First-principles data

trigonal Mg<sub>2</sub>Y<sub>3</sub>Sn in P-3m1, No. 164 by PET-OMat-S (machine-learned potential) (remark: without LO-TO splitting) => highest Γ-point phonon frequency 224 cm-1
tetragonal PbSn<sub>4</sub>Te<sub>5</sub> in I4/m, No. 87 by PET-OMat-S (machine-learned potential) (remark: without LO-TO splitting) => highest Γ-point phonon frequency 100 cm-1
rhombohedral Ac<sub>2</sub>SH<sub>4</sub> in R-3m, No. 166 by SevenNet-0 (machine-learned potential) (remark: without LO-TO splitting) => highest Γ-point phonon frequency 988 cm-1
L12 AgCu3 in Pm-3m by PET-MAD-S 1.6 (machine-learned potential) (remark: without LO-TO splitting) => highest Γ-point phonon frequency 218 cm-1
LaFe2Si in P63/mmc by DFT-PBEsol (remark: without LO-TO splitting) => highest Γ-point phonon frequency 424 cm-1
orthorhombic BaAu<sub>4</sub>Se<sub>3</sub> in Cmcm, No. 63 by MACE-MPA-0 (machine-learned potential) (remark: without LO-TO splitting) => highest Γ-point phonon frequency 156 cm-1
orthorhombic TiNb<sub>2</sub>Mo<sub>3</sub> in Cmmm, No. 65 by PET-MAD-S 1.6 (machine-learned potential) (remark: without LO-TO splitting) => highest Γ-point phonon frequency 259 cm-1
C2H4P4 in Cc by rVV10 (remark: without LO-TO splitting) => highest Γ-point phonon frequency 3015 cm-1
trigonal Hg<sub>6</sub>STe<sub>5</sub> in P3m1, No. 156 by PET-MAD-S 1.6 (machine-learned potential) (remark: without LO-TO splitting) => highest Γ-point phonon frequency 234 cm-1
C10H18Br2N4S2Sn in P-1, at 1 GPa by PET-OMat-S+D3(BJ) (machine-learned potential) (remark: without LO-TO splitting) => highest Γ-point phonon frequency 3276 cm-1
cubic V<sub>3</sub>CuN in Pm-3m, No. 221 by DFT (LDA) (remark: without LO-TO splitting) => highest Γ-point phonon frequency 802 cm-1
orthorhombic MgIr<sub>2</sub>Ge<sub>2</sub> in Pmmn, No. 59 by PET-MAD-S 1.6 (machine-learned potential) (remark: without LO-TO splitting) => highest Γ-point phonon frequency 317 cm-1
Sn3SeTe2 in P-3m1, -1% uniaxial strain along [0001] by DFT-r2SCAN (remark: without LO-TO splitting) => highest Γ-point phonon frequency 142 cm-1
rhombohedral cadmium metagermanate (CdGeO<sub>3</sub>) in R-3c, No. 167, at a pressure of 10 GPa by DFT-PBEsol (remark: without LO-TO splitting) => highest Γ-point phonon frequency 784 cm-1
Co5CuP in P4/mmm by SevenNet-l3i5 (machine-learned potential) (remark: without LO-TO splitting) => highest Γ-point phonon frequency 325 cm-1
TaCoNi2 in P4/mmm by DFT-HSE06 (remark: without LO-TO splitting) => highest Γ-point phonon frequency 267 cm-1